DFT results

Crystal & Space group & System & Theory & Result & measured \\
\hline
tetragonal LiLaSbAs & #129 & - & PBEsol, harmonic & lowest optical phonon at Γ (negative if imaginary) by PBEsol 60 cm⁻¹; highest phonon at Γ without the LO shift by PBEsol 402 cm⁻¹; lowest phonon among the waves that double the cell (negative if imaginary) by PBEsol 37 cm⁻¹; most imaginary phonon (negative, or 0 if there is none) by PBEsol 0 cm⁻¹; top of the phonon spectrum by PBEsol 405 cm⁻¹; mean phonon frequency by PBEsol 174 cm⁻¹ & - \\
Na3InP2 & P21/c & - & r2SCAN & density 3.10 g/cm³; energy above competing phases -71 meV/atom; cohesive energy 2.61 eV/atom & - \\
rhombohedral NaPtH2 & #166 & - & r2SCAN & volume 10.7 Å³ per atom & - \\
rhombohedral Tl2Pb2Te3 & #166 & - & HSE06 & calculated band gap 0.92 eV & - \\
tetragonal KPHF5 & #129 & - & r2SCAN & volume 14.9 Å³ per atom & - \\
Rh5Cd2In37 & P422 & wavelength: 633, thickness: 10 & r2SCAN & yellowness b* 1; chroma C* 1; share of sunlight that a flat surface absorbs 25 %; transmittance of daylight through a film 10 nm thick 17 %; width of the hyperbolic range of photon energy 0.00 eV; contrast of the reflectance between polarisations at 633 nm 3 points & - \\
monoclinic RbOH·H2O & #8 & - & r2SCAN & largest coupling of a longitudinal thickness vibration 3.7 %; largest longitudinal piezoelectric strain coefficient 18.0 pC/N; largest longitudinal piezoelectric stress coefficient 0.28 C/m²; largest longitudinal piezoelectric voltage coefficient 288.0 mV m/N; hydrostatic piezoelectric coefficient 8.9 pC/N; largest piezoelectric shear coefficient 24.0 pC/N & - \\
cubic sodium thiophosphate & #217 & - & r2SCAN & electronic permittivity by r2SCAN 3.91 & - \\
orthorhombic Re2AlB & #63 & - & r2SCAN & volume 11.9 Å³ per atom & - \\
monoclinic BaHg2O2 & #12 & - & r2SCAN & net magnetic moment 0.00 μB per atom & - \\
orthorhombic CdAlSiAs3 & #20 & - & r²SCAN+rVV10 & net magnetic moment 0.00 μB per atom & - \\
α′-gallium sesquisulfide & #9 & - & r2SCAN & density 3.56 g/cm³; energy above competing phases -32 meV/atom; cohesive energy 3.72 eV/atom & density 3.7 g/cm³ (monoclinic, 298 K), cohesive energy 3.92 eV per atom (heats of formation) \\
Na3Nb3O6(BO3)2 & P-62m & - & HSE06 & calculated least direct gap 3.44 eV & - \\
trigonal HfSb2O6 & #143 & - & r²SCAN+D4 & electron mass in the lightest direction 0.65 mₑ; electron mass in the heaviest direction 0.81 mₑ; density-of-states mass of the electrons 1.28 mₑ; electrons' distance to the next band at their edge 1.78 eV; electrons' least distance to the next band, among the states near their edge 1.62 eV; hole mass in the lightest direction 0.44 mₑ & - \\
rhombohedral BaHf(BO3)2 & #148 & - & HSE06 & calculated least direct gap 6.60 eV & - \\
trigonal Y3TcRu2 & #164 & - & r2SCAN & largest atomic moment 0.63 μB; magnetisation 0.09 T; size of the spin polarisation at Fermi level 39 %; lead of parallel spins over the best other order 9 meV per magnetic atom & - \\